[DFT-r2SCAN] HfZr₂ (021) (No. 63): work function = 3.8 eV
[DFT-r2SCAN] ThRu2Be2 (Fddd), (101) surface: work function = 4.0 eV
[DFT-r2SCAN] VFeRuAl (P4/nmm), (111) surface, no spin: work function = 4.3 eV
[DFT-r2SCAN] Ta₂Co₃Al (101̄0) (No. 194): work function = 4.5 eV
[DFT-PBEsol] delta′-Ti₂N (100): work function = 3.3 eV
[DFT-PBEsol] Ir6BeZnGa4 (P4mm), (110) surface: work function = 5.1 eV
[r²SCAN+rVV10] RhPtAs (Fm-3m), (110) surface: work function = 4.9 eV
[DFT-r2SCAN] CaPt₂Al₂ (105) (No. 139): work function = 3.6 eV
[DFT-r2SCAN] ScNiAl (010) (No. 63), no spin: work function = 3.6 eV
[DFT-r2SCAN] La₂Si (101) (No. 140): work function = 2.4 eV
[DFT-r2SCAN] NdCu2Si2 (I4/mmm), (102) surface: work function = 3.5 eV
[DFT-r2SCAN] LiNiAl2 (Fm-3m), (111) surface, no spin: work function = 3.4 eV
[DFT-r2SCAN] LiTa₃Ru₄ (112) (No. 139): work function = 4.0 eV
[DFT-r2SCAN] Sc₂Hf₂ZrN₅ (112) (No. 139): work function = 2.2 eV
[DFT-PBEsol] Ni8C (C2/m), (001) surface: work function = 5.4 eV
[DFT-r2SCAN] Mg2RhCuSb2 (P-4m2), (112) surface: work function = 4.2 eV
[DFT-r2SCAN] HfGa₂Al (112) (No. 119): work function = 4.0 eV
[DFT-r2SCAN] Ta₂WRe₄Al (114) (No. 139): work function = 4.9 eV
[DFT-r2SCAN] HfTi₂Mo₃C₆ (112̄0) (No. 182): work function = 3.8 eV
[DFT-r2SCAN] Ti₃C₂O₂ (0001) (No. 166): work function = 5.9 eV
[r²SCAN+rVV10] CdSn2As2 (R-3m), (01-12) surface: work function = 4.3 eV
[DFT-r2SCAN] Li12Al13O26 (R-3), (01-12) surface: work function = 6.2 eV
[DFT-r2SCAN] YNiZn11 (C2/m), (010) surface, no spin: work function = 4.5 eV
[DFT-PBEsol] HfZr₂Ge (210) (No. 86): work function = 3.8 eV